Calculated properties

* bare Mo(110), surface Mo atom (bonded to 10 Mo, and to O of the adsorbate; 0.2 Å above the adsorbate-free surface's top heavy atom) beside intact adsorbed benzaldehyde, coverage 0.89 per nm²: r²SCAN on r²SCAN+rVV10 geometries ground-state Bader charge of Mo 0.41 e, Bader charge of Mo with the core hole (hole charge included) -0.03 e